[DFT-HSE06] 2H-AlN, Ga–Mg defect pair (GaAl–MgAl), charge 0, spin 1/2, about Cs symmetry, nucleus: Al with 4 N at 1.87 to 1.90 Å, 1.9 Å from the atom with the most spin, mean of 2 alike: ²⁷Al quadrupolar coupling constant = 5.43 MHz, quadrupole asymmetry parameter = 0.51, spin-up minus spin-down electron count in the atom's Voronoi cell = -0.004 electrons, s-orbital spin population in the atom's PAW sphere = -0.003 electrons, PAW-sphere p spin population of the atom = -0.005 electrons, d-projected spin magnetization within the atom's PAW sphere = 0.004 electrons
[r2SCAN on HSE06 geometries] α-Al2O3, Zn–Zr defect pair (ZnAl–ZrAl), charge -1, spin 1/2, about C1 symmetry, nucleus: Al with 6 O at 1.78 to 2.01 Å, 3.64 Å from the atom with the most spin: ²⁷Al quadrupolar coupling constant = -6.64 MHz, spin-up minus spin-down electron count in the atom's Voronoi cell = 0.005 electrons